The (110) surface plane of Zn$_{3}$Cu$_{2}$Nb (P4/mmm, #123) (6.0 Å thick film) was studied in hybrid DFT (HSE06), where its calculated band gap equals 0.00 eV. Within DFT (r2SCAN), a Pb substitutional on Na (next to 4 As, 5 Na and 3 Tl) in TlNa$_{2}$As (P2$_{1}$/m, #11) (on 1 of 24 sublattice sites) is found to have an a-axis lattice constant of 6.384 angstrom, a lattice constant b of 4.460 angstrom, a c-axis lattice parameter of 7.913 angstrom, an avg. dopant–NN distance (12 neighbors) of 3.408 angstrom and a change in cell volume per atom of 1.318 %. A neutral Sc vacancy defect in AlIrSc$_{2}$ (Fm$\bar{3}$m, #225) (periodic cell with 32 atoms) was studied in TASK, where its near-Fermi-level density of states (DOS, window half-width ≈ 0.4 eV) equals 0.444 states/eV per atom. Within HSEsol, Zn$_{3}$Be$_{2}$SSe$_{4}$ (Imm2, #44) is found to have a calculated band gap of 3.23 eV. Within DFT-PBEsol, Br substituting for Te (site 4 of 4) in a sheet of ZrTiSe2Te2 (1 in 12) (remark: doubtful) is found to have a near-Fermi-level density of states (DOS, window half-width ≈ 0.4 eV) of 0.436 states/eV per atom. A Ti substitutional on Bi in BiSrO$_{2}$Br (P2$_{1}$/m, #11) (on 1 of 6 sublattice sites) was studied in hybrid DFT (HSE06), where its calculated widest gap in the density of states around E$_{F}$ equals 2.923 eV, its calculated E$_{LUMO}$ − E$_{HOMO}$ equals 2.923 eV, its net magnetic moment of the simulation cell (spin only) equals 1 Bohr magnetons and its maximum local spin moment equals 0.567 Bohr magnetons. The (100) surface plane of MnKTe$_{2}$ (I$\bar{4}$m2, #119) (10.7 Å thick film) was studied in DFT (LDA), where its near-Fermi-level density of states (DOS, window half-width ≈ 0.2 eV) equals 0.481 states/eV per atom, its spin polarisation in the vicinity of the Fermi level equals 41.48 % and its maximum local spin moment equals 3.654 Bohr magnetons. A Cl substitutional on Te in cinnabar cadmium telluride (on 1 of 12 sublattice sites) was studied in DFT-PBEsol (remark: doubtful), where its substitution energy E$_{sub}$ equals -0.05 eV.